First-principles data

## Hf5Al3C [P63/mcm], (10-10) surface
RPBE results
remark: on (10−10), O next to Hf, H to Al and Hf
dissociation barrier of adsorbed H2O (RPBE): 0.39 eV
transition-state energy E_TS for dissociative adsorption of H2O with the RPBE functional: -0.235 eV

## BaNb7O9 [P4/mmm], (001) surface
RPBE results
remark: on the BaO side of (001), O next to Ba, H to Ba and O
dissociation barrier of adsorbed H2O (RPBE): 0.03 eV
transition-state energy E_TS for dissociative adsorption of H2O with the RPBE functional: -0.54 eV

## Heusler ScAg2In, (110) surface
RPBE results
remark: on (110), O next to Sc, H to Ag and Sc
dissociation barrier of adsorbed H2O (RPBE): 0.62 eV
transition-state energy E_TS for dissociative adsorption of H2O with the RPBE functional: -0.04 eV
RPBE energy of H2O fragments coadsorbed on neighboring sites: -1.40 eV

## Hf2Ge [I4/mcm], (112) surface
RPBE results
remark: on (112), next to Hf
dissociation barrier of adsorbed H2O (RPBE): 0.27 eV
transition-state energy E_TS for dissociative adsorption of H2O with the RPBE functional: -0.409 eV
RPBE energy of H2O fragments coadsorbed on neighboring sites: -2.70 eV

## Sc3TiN4 [Cmmm], (201) surface
RPBE results
remark: on (201), O next to Sc, H to N and Sc
dissociation barrier of adsorbed H2O (RPBE): 0.15 eV
transition-state energy E_TS for dissociative adsorption of H2O with the RPBE functional: -0.20 eV

## ZrTa2B4 [Immm], (112) surface
RPBE results
remark: on (112), O next to Ta, H to B and Ta
dissociation barrier of adsorbed H2O (RPBE): 0.33 eV
transition-state energy E_TS for dissociative adsorption of H2O with the RPBE functional: -0.388 eV

## YIrGe2 [Immm], (103) surface
RPBE results
remark: on (103), O next to Y, H to Ir and Y
dissociation barrier of adsorbed H2O (RPBE): 0.47 eV
transition-state energy E_TS for dissociative adsorption of H2O with the RPBE functional: -0.24 eV

## Li12Ag6In [R-3], (0001) surface
RPBE results
remark: on (0001), O next to Li, H to Ag and Li
dissociation barrier of adsorbed H2O (RPBE): 0.23 eV
transition-state energy E_TS for dissociative adsorption of H2O with the RPBE functional: -0.299 eV
RPBE energy of H2O fragments coadsorbed on neighboring sites: -1.92 eV